crystal	symmetry	method	remark	ΔH<sub>f</sub> [eV atom⁻¹]
PbLa2Se3	P-3m1	DFT-LDA	doubtful: it includes the strain energy of another functional's geometry	-1.46